Computed values

Crystal	Space group	Method	Result
AgAsSe2	P4mm	r2SCAN	visible light transmittance of a 10 nm film 33 %
Mg3AuAl3Ge2	P-62m	r2SCAN	size of the Au NMR quadrupolar coupling CQ 56.4 MHz; highest nuclear quadrupole resonance frequency of gold 28.2 MHz
MnPd15Sn4	P4/mmm	r2SCAN + SOC	orbital magnetic moment of manganese with spins along c 0.014 Bohr magnetons; μ_orb of Mn (spins ∥ a) 0.015 Bohr magnetons
MnAu2Zn8	Immm	r2SCAN	zz component of the Au electric-field-gradient tensor in its principal axis system 13.3 ×10²¹ V/m²; EFG asymmetry parameter η at the Au site 0.06